First-principles data

1. zinc-blende BP (space group F-43m), Er on B's site: DFT-r2SCAN Bader charge of the Er atom (defect charge +1) 1.56 e, Bader charge of the Er atom (defect charge 0) 1.56 e